DFT results

According to r²SCAN, D019 WCo3 (space group P63/mmc) has a net moment of 0.43 μB/atom. According to HSE06, the (11-20) surface of CsMnInCl6 (space group P312) (6.5 Å film) has a net moment of 0.56 μB/atom. According to LDA, SrAgVTe3 (space group P2_1/m, No. 11) has a net moment of 0.34 μB/atom. According to mBEEF, In2MnTi2S6 (space group C2/m) has a net moment of 0.45 μB/atom. At the HISS level, Hf4ZrCo5 (space group P4/mmm) shows a net moment of 0.49 μB/atom. According to r²SCAN, the IrCo2Al (1 1 0) surface (space group P4/mmm, No. 123) (9.2 Å slab) has a net moment of 1.02 μB/atom. According to HSE06, the SrCuO6I (11-20) surface (space group P312, No. 149) (5.1 Å slab) has a net moment of 0.00 μB/atom. According to r²SCAN, the (001) surface of Hf6Fe5Co (space group Immm) (19.8 Å film) has a net moment of 0.25 μB/atom.